a-H37N23O10Si30 (density 2.432 g/cm³) was studied in r²SCAN (remark: a learned potential made the glass), where its static relative permittivity equals 6.46.
Within r²SCAN with HSE06's shift, a-Zn0.69W0.2In0.06Ga0.05O1.455 (remark: a learned potential made the glass) is found to have a refractive index at 633 nm of 2.020.